silver nickel vanadium sulfide (Ag2NiVS4) (No. 111) was studied in hybrid DFT (HSE06), where its calculated band gap equals 1.64 eV.
vanadium oxide (V6O11) (No. 63) was studied in hybrid DFT (HSE06), where its calculated least direct gap equals 0.86 eV.